Calculations on AlCdCuS3 (Cm, no. 8) with DFT (r2SCAN) yield a heat of formation of -0.91 eV/atom. Calculations on V(Al)[0] (site 3 of 7) in Al7P3As3Sb (Imm2, no. 44) (28-atom cell, from the pure elements) with optB88-vdW (remark: doubtful: it includes the strain energy of another functional's geometry) yield a formation energy E_f of 3.71 eV. With MEAM (force field), we obtain for the (10-10) face of Ni2W (P6/mmm, no. 191) (14.0 Å film) a surface energy per unit area of 6.76 J m⁻². With r²SCAN+rVV10, we obtain for V(Al)[0] (site 1 of 2) in LiHAlPO5 (P-1, no. 2) (36-atom cell, from the pure elements) a formation energy E_f of 13.90 eV. With rSCAN, we obtain for Se(Sn)[0] in SnPb2SeTe2 (P3m1, no. 156) (24-atom cell, from the pure elements) (remark: doubtful: it includes the strain energy of another functional's geometry) a formation energy E_f of 1.85 eV. With DFT (PBEsol), we obtain for InZr3 (P6_3/mmc, no. 194) a lowest optical-branch frequency at the BZ center (negative for an imaginary mode) of 84.13 cm⁻¹. Calculations on Cd(Hg) in HgCu2SiSeTe3 (Cm, no. 8) (1 in 4) with optPBE-vdW (remark: doubtful: it includes the strain energy of another functional's geometry) yield an energy of substitution of -0.72 eV. With DFT (PBEsol), we obtain for Zn3PdRh2 (P4/mmm, no. 123) a volume per atom of 13.3 A^3/atom. Calculations on Cd3BeTeSe3 (R3m, no. 160) with DFT (PBEsol) yield a volume per atom of 26.3 A^3/atom. Calculations on the (100) face of Mo4Nb (I4/m, no. 87) (7.1 Å film) with hybrid DFT (HSE06) yield an E_vac − E_F of 4.25 eV. With hybrid DFT (HSE06), we obtain for Co6TiSi6 (P6/mmm, no. 191) a calculated bandgap energy of 0.00 eV. With DFT (PBEsol), we obtain for GaInP2 (P3m1, no. 156) a heat of formation of -0.26 eV/atom.